Computed values

(CH<sub>3</sub>)<sub>3</sub>CNH<sub>2</sub> on Ru(0001) with 0.6 p-cymene nm⁻² preadsorbed, 1.59 nm² cell, cymene: p-cymene by optB88-vdW//rev-vdW-DF2 (remark: the same calculation in rev-vdW-DF2 missed its lab check on clean surfaces; the clean surface's cell may differ in width) => change in adsorbate binding energy from the clean surface (positive = weakened, negative = strengthened) 0.11 eV
adsorbed HCHO on a molybdenum (110) surface already covered with 1.7 ethylbenzene molecules per square nanometer, 1.75 nm² cell, PhEt: ethylbenzene by RPBE//rev-vdW-DF2 (remark: the same calculation in rev-vdW-DF2 missed its lab check on clean surfaces; the search may have missed a lower arrangement of the layer; the clean surface's cell may differ in width) => change in adsorbate binding energy from the clean surface (positive = weakened, negative = strengthened) 0.15 eV
H<sub>2</sub>O on acac-precovered Rh(211) (1.7 acac/nm²), 1.78 nm² cell, acac: acetylacetonate by r2SCAN+rVV10//rev-vdW-DF2 (remark: the same calculation in rev-vdW-DF2 missed its lab check on clean surfaces; the slab's lower magnetic state isn't used; the clean surface's cell may differ in width) => change in adsorbate binding energy from the clean surface (positive = weakened, negative = strengthened) -0.23 eV
SiH<sub>3</sub>SiHSiH<sub>3</sub>* on Co/Si-terminated CoSi(100) with 1.9 EtCp/nm², A = 1.56 nm² by RPBE//rev-vdW-DF2 (remark: the same calculation in rev-vdW-DF2 missed its lab check on clean surfaces; the clean surface's cell may differ in width) => change in adsorbate binding energy from the clean surface (positive = weakened, negative = strengthened) 0.92 eV
NH<sub>2</sub>NH on acac-precovered Ir(211) (1.6 acac/nm²), 1.82 nm² cell, acac: acetylacetonate by rev-vdW-DF2 (remark: this method missed its lab check on clean surfaces; the layer rearranges into a higher form than its reference, and a lower one may exist; the layer has a lower arrangement that the search missed; the search may have missed a lower arrangement of the layer; the clean surface's cell may differ in width) => change in adsorbate binding energy from the clean surface (positive = weakened, negative = strengthened) 0.14 eV
Ni(EtCp) adsorbed on Ni/Si-terminated NiSi(111) precovered with 1.3 (EtCp) per nm², A = 1.54 nm² by optB88-vdW//rev-vdW-DF2 (remark: the same calculation in rev-vdW-DF2 missed its lab check on clean surfaces; the clean surface's cell may differ in width) => change in adsorbate binding energy from the clean surface (positive = weakened, negative = strengthened) 0.27 eV
Al(CH3)2Cl adsorbed on Al/Ni-terminated NiAl(110) precovered with 3.7 (Cp) per nm², 1.64 nm² cell by rev-vdW-DF2 (remark: this method missed its lab check on clean surfaces; the clean surface's cell may differ in width; it binds differently on the clean surface) => change in adsorbate binding energy from the clean surface (positive = weakened, negative = strengthened) 0.45 eV
SiH<sub>3</sub> adsorbed on Si-terminated IrSi(011) (axes b < a < c) with 15.3 Si per nm² adsorbed beforehand, A = 1.57 nm² by RPBE//rev-vdW-DF2 (remark: the same calculation in rev-vdW-DF2 missed its lab check on clean surfaces; an adsorbed state may be short-lived; the layer is metastable) => change in adsorbate binding energy from the clean surface (positive = weakened, negative = strengthened) 0.33 eV